| Crystal | Theory | Mean Born charge (Sb) [e] | Mean Born charge (Se) [e] |
|---|---|---|---|
| a-Sb0.22Se0.78 | r²SCAN+rVV10 | 2.71 | -0.77 |